DFT results

[revTPSS] SnSiC (space group P-3m1), ε_[1-100] = -3%, uniaxial: density of states within about 0.2 eV of the Fermi level = 0.141 states/eV per atom
[rev-vdW-DF2] Au2CuSn (space group R3m): density of states within about 0.2 eV of the Fermi level = 0.347 states/eV per atom, mean Fermi velocity = 9.735 10⁵ m/s
[DFT (PBEsol)] MgPt6Zn (space group Fm-3m) (remark: doubtful): density of states within about 0.2 eV of the Fermi level = 0.884 states/eV per atom
[HISS+SOC] Sb3AlN3P (space group P3m1): density of states within about 0.2 eV of the Fermi level = 0.053 states/eV per atom
[DFT (PBEsol)] Hf2Pb (space group I4/mcm): density of states within about 0.2 eV of the Fermi level = 0.386 states/eV per atom
[r2SCAN meta-GGA] Pd6Ge2Si (space group P-62m), using the Ni6Ge2Si cell parameters: density of states within about 0.2 eV of the Fermi level = 0.179 states/eV per atom
[BEEF-vdW] OsB (space group I41md): density of states within about 0.2 eV of the Fermi level = 0.564 states/eV per atom, mean Fermi velocity = 3.703 10⁵ m/s, Drude plasma energy (mean over directions) = 4.910 eV, Drude plasma energy (in the basal plane) = 5.072 eV, Drude plasma energy (along c) = 4.567 eV, resistivity times mean free path, ρλ (mean over directions) = 9.341 10⁻¹⁶ Ω m²
[r2SCAN meta-GGA] Pd2AuCu (space group P4/mmm): density of states within about 0.2 eV of the Fermi level = 0.653 states/eV per atom, mean Fermi velocity = 4.658 10⁵ m/s